Sr4Nb3SbO14 (Cm) by DFT (PBEsol) => volume 14 Å³/atom
Au2Ag2Sn (C2/c) by HSEsol => volume 18 Å³/atom
ordered Cd0.8Zn0.2S0.2Se0.8 (Imm2) by PET-MAD-S 1.6 (machine-learned potential) => volume 27 Å³/atom
ordered Sr0.5Ca0.5CuO2 (I4/mmm) by DFT-LDA => volume 12 Å³/atom
ordered PdSe0.25S1.75 (R3) by DFT (PBEsol) => volume 17 Å³/atom
ordered PbS0.25Se0.75 (P4/mmm) by DFT (PBEsol) => volume 28 Å³/atom
zinc-blende SnC (F-43m) by LAK => volume 17 Å³/atom
ordered MgAl0.5Ga1.5O4 (Cm) by r2SCAN meta-GGA => volume 10 Å³/atom
YSeO3F (P2_1/m) by DFT (PBEsol) => volume 16 Å³/atom
ordered SrPtSb1.5As0.5 (Amm2) by r2SCAN meta-GGA => volume 26 Å³/atom
ordered Zr1.25Ti0.75CdAu (Pm) by r2SCAN meta-GGA => volume 20 Å³/atom
Pb2AuI7 (P-1) by HSE06 hybrid DFT => volume 42 Å³/atom
MgPb7Se4S4 (Cm) by r2SCAN meta-GGA => volume 27 Å³/atom
Ta6Nb6Pd3Pt (R3) by DFT (PBEsol) => volume 17 Å³/atom
BeZn3S4 (I-42m) by PET-OMat-S (machine-learned potential) => volume 19 Å³/atom
ordered Sn0.25Ge0.75Se0.75S0.25 (Amm2) by r2SCAN meta-GGA => volume 23 Å³/atom